First-principles data

At the r2SCAN+rVV10 level, the reaction HfCl4 → HfCl3* + Cl* at a full inhibitor layer of pyridine (bound by pyridine → C5H4N* + ½ H2; 4.2 per nm²), less one molecule per cell, on clean Pt(111) (1.67 nm² surface unit cell) (remark: not checked against measurements; the inhibitors move aside, over an unknown barrier) shows a reaction energy (from the separated reactants to the adsorbed products) of -1.57 eV.

At the r2SCAN+rVV10 level, the reaction Ru(cymene)(chd) → C16H21Ru* + H* (by C-H scission, and then H2O leaves to the gas, taking the surface's OH with it; Ru(cymene)(chd) = (1,3-cyclohexadiene)(p-cymene)ruthenium) on native copper oxide modeled as Cu₂O(100) with 5.6 bridging OH nm⁻² (1.43 nm² surface unit cell) (remark: not checked against measurements; the gaseous product is hardly bound there) shows a reaction energy (from the separated reactants to the adsorbed products) of 0.08 eV.

At the rev-vdW-DF2//r2SCAN+rVV10 level, the reaction Ru(tmm)(CO)3 → Ru(tmm)(CO)3* (between the inhibitors; Ru(tmm)(CO)3 = tricarbonyl(trimethylenemethane)ruthenium) at a full inhibitor layer of FC6H4NH2 (bound by FC6H4NH2 → C6H5NF* + ½ H2; 2.5 per nm²), less one molecule per cell, on clean Ru(0001) (1.57 nm² surface unit cell) (remark: not checked against measurements) shows a reaction energy (from the separated reactants to the adsorbed products) of -1.38 eV.

At the r2SCAN+rVV10 level, the reaction O-H* + Mo(C6H6)2 → O-Mo(C6H6)(C6H6·H)* on amorphous TiO2 with 4.1 OH per nm² (1.46 nm² cell) (remark: not checked against measurements; a structure isn't fully relaxed; one patch of a glass that a learned potential made) shows a reaction energy (from the separated reactants to the adsorbed products) of -1.05 eV.

At the rev-vdW-DF2//r2SCAN+rVV10 level, the reaction HfCp(NMe2)3 → Hf(C5H5)(NMe2)2* + NMe2* (HfCp(NMe2)3 = (cyclopentadienyl)tris(dimethylamido)hafnium) at a full inhibitor layer of isopropanol (bound by iPrOH → C3H7O* + ½ H2; 3.4 per nm²), less one molecule per cell, on clean Cu(111) (1.48 nm² surface unit cell) (remark: not checked against measurements; the inhibitors move aside, over an unknown barrier) shows a reaction energy (from the separated reactants to the adsorbed products) of 1.20 eV.

According to HSE06-D3(BJ)//r2SCAN+rVV10, the reaction O-H* + Ru(tmm)(CO)3 → O-Ru(CO)3(tmm·H)* (Ru(tmm)(CO)3 = tricarbonyl(trimethylenemethane)ruthenium) at a full inhibitor layer of bis(dimethylamino)dimethylsilane (bound by SiMe2(NMe2)2 + H* → SiC4H12N* + C2H7N; 2.0 per nm²) on amorphous MoO₃ slab with a surface OH density of 4.1 per nm², modeling the native oxide on molybdenum (1.46 nm² surface unit cell) (remark: not checked against measurements; one patch of a glass that a learned potential made) has a reaction energy (from the separated reactants to the adsorbed products) of 0.10 eV.

According to r2SCAN+rVV10, the reaction Mo(CO)6 → Mo(CO)5* + CO* at a full inhibitor layer of acetic acid (bound by AcOH → C2H3O* + O* + ½ H2; 3.9 per nm²), less one molecule per cell, on bare Mo(110) (1.54 nm² cell) (remark: not checked against measurements) has a reaction energy (from the separated reactants to the adsorbed products) of -1.88 eV.

At the rev-vdW-DF2//r2SCAN+rVV10 level, the reaction Ru(tmm)(CO)3 → Ru(tmm)(CO)2* + CO (Ru(tmm)(CO)3 = tricarbonyl(trimethylenemethane)ruthenium) at a full inhibitor layer of butanethiol (bound by BuSH → C4H9S* + H*; 0.7 per nm²) on dried a-SiO₂ with strained, exposed Si sites and 1.4 free OH/nm² (1.45 nm² surface unit cell) (remark: not checked against measurements; one patch of a glass that a learned potential made; the slab has a lower form) shows a reaction energy (from the separated reactants to the adsorbed products) of 0.97 eV and a reaction energy (from the separated reactants to the separated products) of 1.15 eV.

According to HSE06-D3(BJ)//r2SCAN+rVV10, the reaction MoH(MeCp)(CO)(NO)* + H2 → MoH2(CO)(NO)* + MeCpH on Si(100)-(2×1), with one H on each dimer atom, carrying the product of Mo(MeCp)(CO)2(NO) → Mo(MeCp)(CO)(NO)* + CO (1.18 nm² surface unit cell) (remark: not checked against measurements; other bonds change too) has a reaction energy (from the separated reactants to the adsorbed products) of 1.43 eV and a desorption energy of the gaseous product of 1.61 eV.

At the optB88-vdW//r2SCAN+rVV10 level, the reaction [C4H9O3P]H* + Ru(EtCp)2 → [C4H9O3P]Ru(EtCp)* + EtCpH (Ru(EtCp)2 = bis(ethylcyclopentadienyl)ruthenium) at a full inhibitor layer of butylphosphonic acid (bound by BuPO3H2 → PC4H10O3* + H*; 2.8 per nm²) on wz-CoO(0001) with 5.7 bridging OH nm⁻², as a model of the native oxide on cobalt (1.40 nm² surface unit cell) (remark: not checked against measurements; this method nearly closes the oxide's gap) shows a reaction energy (from the separated reactants to the adsorbed products) of -0.40 eV.

At the r2SCAN+rVV10 level, the reaction [C6H5N]H* + MoO2Cl2 → [C6H5N]MoOCl2(OH)* at a full inhibitor layer of aniline (bound by aniline → C6H6N* + H*; 3.6 per nm²) on bare CoSi₂(111) slab with a Si-Co-Si top trilayer (1.10 nm² surface unit cell) (remark: not checked against measurements) shows a reaction energy (from the separated reactants to the adsorbed products) of -0.80 eV.

At the rev-vdW-DF2//r2SCAN+rVV10 level, the reaction Ru(EtCp)2 → C14H17Ru* + H* (by C-H scission, on the surface's metal atoms; Ru(EtCp)2 = bis(ethylcyclopentadienyl)ruthenium) at a full inhibitor layer of aniline (bound by aniline → C6H6N* + ½ H2; 3.5 per nm²) on W(110), with half a layer of O in threefold hollows (2×1) (1.70 nm² cell) (remark: not checked against measurements; the inhibitors move aside, over an unknown barrier) shows a reaction energy (from the separated reactants to the adsorbed products) of 1.92 eV.

According to r2SCAN+rVV10, the reaction [C4H9S]* + Y(MeCp)3 → MeCp* + [C4H9S]Y(MeCp)2 (Y(MeCp)3 = tris(methylcyclopentadienyl)yttrium) at a full inhibitor layer of butanethiol (bound by BuSH + OH* → C4H9S* + H2O; 3.3 per nm²) on amorphous HfO₂ with 6.7×10¹⁴ OH/cm² (1.19 nm² surface unit cell) (remark: not checked against measurements; one patch of a glass that a learned potential made) has a reaction energy (from the separated reactants to the separated products) of 1.12 eV.

At the RPBE//r2SCAN+rVV10 level, the reaction HfCp2Cl2 → C10H9Cl2Hf* + H* (by C-H scission; HfCp2Cl2 = dichlorobis(cyclopentadienyl)hafnium) on clean Co(0001) (0.84 nm² surface unit cell) (remark: not checked against measurements) shows a reaction energy (from the separated reactants to the adsorbed products, with the surface annealed) of 0.98 eV.

At the HSE06-D3(BJ)//r2SCAN+rVV10 level, the reaction Si3H8 → SiH2(SiH3)* + SiH3* on bare Si0.5Ge0.5(100), with buckled dimers (p(2×2)) (1.22 nm² cell) (remark: not checked against measurements; one random arrangement of the alloy) shows a reaction energy (from the separated reactants to the adsorbed products) of -2.72 eV.

At the optB88-vdW//r2SCAN+rVV10 level, the reaction Mo(CO)6 → Mo(CO)5* + CO* at a full inhibitor layer of bis(dimethylamino)dimethylsilane (bound by SiMe2(NMe2)2 → SiC4H12N* + C2H6N*; 1.1 per nm²), less one molecule per cell, on bare TiN(100) (1.78 nm² cell) (remark: not checked against measurements; its electronic state is in doubt) shows a reaction energy (from the separated reactants to the adsorbed products) of -2.09 eV.

According to r2SCAN+rVV10, the reaction MoF6 → MoF5* + F* on clean Rh(111) (0.99 nm² surface unit cell) (remark: not checked against measurements; r2SCAN+rVV10's magnetism here may be an artefact) has a reaction energy (from the separated reactants to the adsorbed products, with the surface annealed) of -1.44 eV.

According to rev-vdW-DF2//r2SCAN+rVV10, the reaction N-H* + Ru(dmbd)(CO)3 → N-Ru(CO)3(dmbd·H)* (Ru(dmbd)(CO)3 = tricarbonyl(2,3-dimethylbutadiene)ruthenium) on Si-H/NH-terminated β-Si₃N₄(0001) (6.0 and 6.0 nm⁻², respectively) (1.50 nm² surface unit cell) (remark: not checked against measurements) has a reaction energy (from the separated reactants to the adsorbed products, with the surface annealed) of 0.54 eV.

According to r2SCAN+rVV10, the reaction Hf(MeCp)2Me(OMe) → Hf(MeCp)2(OMe)* + Me* (Hf(MeCp)2Me(OMe) = methoxo(methyl)bis(methylcyclopentadienyl)hafnium) on non-crystalline Al₂O₃ with an areal fluorine density of 7.2 atoms nm⁻² (2.22 nm² surface unit cell) (remark: not checked against measurements; a structure isn't fully relaxed; one patch of a glass that a learned potential made; the slab has a lower form) has a reaction energy (from the separated reactants to the adsorbed products) of -1.34 eV.